At the r²SCAN+rVV10 level, the reaction P-O + H2O → P-OH + H-O of one molecule with one P-O bond in phosphosilicate glass with one P to eight Si (modelled as Si32P4O74) (at one 1.57 Å bond picked as typical, with the attacked P bonded to 4 O, and the leaving O to 1 P and 1 Si at an angle of 132° to the bond, at the transition state) (remark: the glass is a bond-switching model; the highest of 2 saddles; the H passes by way of another atom; a higher saddle may lie on the way) shows a Bader effective charge of the P being attacked of 3.72 e, a Bader charge on the leaving O atom of -1.59 e, a q_Bader(O of the molecule) of -1.28 e and a Bader charge q(H) of the transferred atom of 0.63 e.
According to r²SCAN+rVV10, the reaction P-O + HF → P-F + H-O of one molecule with one P-O bond in BPSG (Si28B6P4O75 model, Si:B:P = 14:3:2) (transition-state structure at a typical bond of length 1.56 Å, where the P under attack has 4 O neighbors and the departing O has 1 P and 1 Si, at 151° to the bond) (remark: the glass is a bond-switching model; other bonds change too; the highest of 3 saddles; the H passes by way of another atom; a higher saddle may lie on the way) has a Bader effective charge of the P being attacked of 3.74 e, a Bader charge on the leaving O atom of -1.50 e, a q_Bader(F of the molecule) of -0.82 e and a Bader charge q(H) of the transferred atom of 0.68 e.